Calculated properties

gaseous TiCl3(dmp) (name: trichloro(3-dimethylaminopropyl)titanium) was studied in binary-encounter-Bethe (BEB) theory on G0W0 levels//ωB97X-D3(BJ) (remark: not checked against measurements), where its total ionisation cross section σ_ion for 70 eV electrons equals 30.8 Å², its total ionisation cross section σ_ion for 100 eV electrons equals 29.8 Å², its total ionisation cross section σ_ion for 200 eV electrons equals 23.4 Å², its total ionisation cross section σ_ion for 500 eV electrons equals 13.6 Å² and its total ionisation cross section σ_ion for 1000 eV electrons equals 8.21 Å².